DFT results

1. LaZn10Al2 (Fmmm): r²SCAN ratio of absorption cross-section to particle volume for a small sphere suspended in water at wavelengths of 400 to 700 nm 7.8 μm²/μm³, ratio of absorption cross-section to particle volume for a small sphere suspended in water at wavelengths of 700 to 1350 nm 2.4 μm²/μm³
2. La2Pt6Sb (C2/m): r²SCAN ratio of absorption cross-section to particle volume for a small sphere suspended in water at wavelengths of 400 to 700 nm 16 μm²/μm³, ratio of absorption cross-section to particle volume for a small sphere suspended in water at wavelengths of 700 to 1350 nm 5.0 μm²/μm³
3. Au2InSnBi (C2/m): r2SCAN+rVV10 ratio of absorption cross-section to particle volume for a small sphere suspended in water at wavelengths of 400 to 700 nm 12 μm²/μm³, ratio of absorption cross-section to particle volume for a small sphere suspended in water at wavelengths of 700 to 1350 nm 3.0 μm²/μm³
4. LaNiGa11 (C2/m): r²SCAN ratio of absorption cross-section to particle volume for a small sphere suspended in water at wavelengths of 400 to 700 nm 7.3 μm²/μm³, ratio of absorption cross-section to particle volume for a small sphere suspended in water at wavelengths of 700 to 1350 nm 2.0 μm²/μm³
5. Ba2PdSn2 (C2/m): r²SCAN ratio of absorption cross-section to particle volume for a small sphere suspended in water at wavelengths of 400 to 700 nm 18 μm²/μm³, ratio of absorption cross-section to particle volume for a small sphere suspended in water at wavelengths of 700 to 1350 nm 5.5 μm²/μm³
6. Zr3Cu2Ga4 (C2/m): r²SCAN ratio of absorption cross-section to particle volume for a small sphere suspended in water at wavelengths of 400 to 700 nm 13 μm²/μm³, ratio of absorption cross-section to particle volume for a small sphere suspended in water at wavelengths of 700 to 1350 nm 6.0 μm²/μm³
7. Sc4AuC2As (P-6m2): r²SCAN ratio of absorption cross-section to particle volume for a small sphere suspended in water at wavelengths of 400 to 700 nm 15 μm²/μm³, ratio of absorption cross-section to particle volume for a small sphere suspended in water at wavelengths of 700 to 1350 nm 7.0 μm²/μm³
8. Zr3Co3Ga (Cmcm): r²SCAN ratio of absorption cross-section to particle volume for a small sphere suspended in water at wavelengths of 400 to 700 nm 13 μm²/μm³, ratio of absorption cross-section to particle volume for a small sphere suspended in water at wavelengths of 700 to 1350 nm 4.3 μm²/μm³
9. SrAu5Ga2 (Immm): r²SCAN ratio of absorption cross-section to particle volume for a small sphere suspended in water at wavelengths of 400 to 700 nm 24 μm²/μm³, ratio of absorption cross-section to particle volume for a small sphere suspended in water at wavelengths of 700 to 1350 nm 3.7 μm²/μm³
10. SrAg9Zn2 (I41/amd): r²SCAN ratio of absorption cross-section to particle volume for a small sphere suspended in water at wavelengths of 400 to 700 nm 26 μm²/μm³, ratio of absorption cross-section to particle volume for a small sphere suspended in water at wavelengths of 700 to 1350 nm 1.4 μm²/μm³
11. Ti3Ni4Zn2 (P-3m1): r²SCAN ratio of absorption cross-section to particle volume for a small sphere suspended in water at wavelengths of 400 to 700 nm 11 μm²/μm³, ratio of absorption cross-section to particle volume for a small sphere suspended in water at wavelengths of 700 to 1350 nm 5.5 μm²/μm³
12. YbAg3Al2 (Cmmm): r²SCAN ratio of absorption cross-section to particle volume for a small sphere suspended in water at wavelengths of 400 to 700 nm 23 μm²/μm³, ratio of absorption cross-section to particle volume for a small sphere suspended in water at wavelengths of 700 to 1350 nm 5.0 μm²/μm³
13. SrAg4Bi (F-43m): r²SCAN ratio of absorption cross-section to particle volume for a small sphere suspended in water at wavelengths of 400 to 700 nm 15 μm²/μm³, ratio of absorption cross-section to particle volume for a small sphere suspended in water at wavelengths of 700 to 1350 nm 3.1 μm²/μm³
14. La3Ni7Ga2 (R-3m): r²SCAN ratio of absorption cross-section to particle volume for a small sphere suspended in water at wavelengths of 400 to 700 nm 14 μm²/μm³, ratio of absorption cross-section to particle volume for a small sphere suspended in water at wavelengths of 700 to 1350 nm 4.0 μm²/μm³
15. AuRhSe4 (P2/m): r²SCAN ratio of absorption cross-section to particle volume for a small sphere suspended in water at wavelengths of 400 to 700 nm 11 μm²/μm³, ratio of absorption cross-section to particle volume for a small sphere suspended in water at wavelengths of 700 to 1350 nm 1.9 μm²/μm³
16. Ca3Ni2Zn4 (C2/m): r²SCAN ratio of absorption cross-section to particle volume for a small sphere suspended in water at wavelengths of 400 to 700 nm 24 μm²/μm³, ratio of absorption cross-section to particle volume for a small sphere suspended in water at wavelengths of 700 to 1350 nm 5.4 μm²/μm³